Calculated properties

compound & case & theory & remark & Bader charge of Hf (ground state) [e] & Bader charge of Hf (with the core hole, counting its charge) [e] \\
\hline
amorphous HfO2 with 6.7 OH per nm² & surface Hf atom (bonded to 6 O and H; 3.3 Å below the adsorbate-free surface's top heavy atom) beside intact adsorbed SiHMe3, coverage 0.84 per nm² & r²SCAN on r²SCAN+rVV10 geometries & one small patch, and a learned potential made the glass & 2.60 & 2.73 \\